α-cristobalite SiO2(101) with 4.9 single silanols per nm², band of the Ru-O stretch of OH bonded to Ru (mixed with the Ru-O stretch of O bonded to Ru and Si; one mode per cell) at the reacting site after the step O-Ru(C5H5)* + H2O + H2O → O-Ru(OH)* + CpH + H2O (earlier: RuCp2 binds at O-H and loses Cp as CpH), 1.6 nm² cell by r²SCAN+rVV10 (remark: not checked against measurements; the product may have lower forms; less sure, as it couples to atoms that were held) => infrared intensity (per cell, field normal to the surface) 9.7 km/mol